Simulation summary

transition-state theory on rev-vdW-DF2//r²SCAN+rVV10 gives the reaction [C4H12NSi]* + Mo(C6H6)2 → [C4H12NSi]Mo(C6H6)* + C6H6 at a full inhibitor layer of bis(dimethylamino)dimethylsilane (bound by SiMe2(NMe2)2 + H* → SiC4H12N* + C2H7N; 2.1 per nm²), less one molecule per cell, on amorphous SiO2 with 4.1 OH per nm² (1.45 nm² cell, gas at 10 Pa) (remark: not checked against measurements; from a constrained structure, not a true saddle; one patch of a glass that a learned potential made; the reference layer relaxed to a lower form; the slab has a lower form; with estimated vibrations) a log10 of the rate constant of the reaction from the adsorbed state in s⁻¹ (250 °C) of -12.8.